Q: What does ωB97M-V/SMD//B3LYP-D4 give for F⁻ attack on the Si-Si bond of SiH2-SiH2 in the ring SiH2(SiH2)5 in aqueous solution (amorphous-silicon cluster model) (extra explicit waters: 3, etchant: 1 M, mechanism: associative) (remark: this method missed its lab check)?
A: The electronic energy of the reactant complex relative to the isolated reactants is -24.8 kJ/mol, the Eel(TS1, Si-F formation) − Eel(separated reactants) is -14.8 kJ/mol, the electronic energy change from the separated reactants to the first intermediate (adduct) is -19.3 kJ/mol, the ΔE_elec of INT2 (bond broken, new group on the center) vs. separated reactants is 13.5 kJ/mol, the ΔEel of INT3 relative to the separated reactants, bond broken and new group on the center is 11.5 kJ/mol and the electronic energy of the fourth transition state (hydrogen transfer) relative to the isolated reactants is 34.8 kJ/mol.